Calculated properties

PET-OMat-S (machine-learned potential) run on tetragonal GaAl2N3 in I-4m2, uniaxial [100] strain of +0.8% finished: energy relative to the unstrained cell = 0.654 meV/atom, uniaxial stress, positive in tension = 2.386 GPa
DFT (LDA) run on rhombohedral CsIF6 (cesium hexafluoroiodate(V)) in R-3, (10-10)-plane biaxial strain: +1% finished: energy relative to the unstrained cell = 0.522 meV/atom, mean in-plane stress, positive in tension = 0.504 GPa